| Compound | Symmetry | experimental value | Method | Result |
|---|---|---|---|---|
| NaGdCr2O8 | I-4m2 | - | r2SCAN meta-GGA | Gd magnetic moment 6.88 μ_B |
| Ba2Au2SnAs | P-6m2 | - | r2SCAN meta-GGA | minimum Au–As interatomic distance 2.69 Å; minimum Au–Sn interatomic distance 2.69 Å; minimum Ba–Au interatomic distance 3.50 Å |
| rock-salt CdS | Fm-3m | CdS (P63mc): shear modulus = 15 GPa, Young's modulus = 45 GPa; CdS (hexagonal, P63mc): Poisson's ratio = 0.38 (polycrystal, 293 K), density = 4.82 g/cm³ (298 K), bulk modulus = 59 GPa (polycrystal, 293 K) | r2SCAN meta-GGA | modulus of rigidity 38.7 GPa; Young's modulus (Y) 100 GPa; ν 0.30; density 5.92 g/cm3; bulk modulus 82.5 GPa; A^U 0.01 |
| SrCa2ScSe4 | P2/m | - | r²SCAN+rVV10 | CIELAB lightness 40; color coordinate a* 0.00; yellowness (b*) -13; C*ab 13 |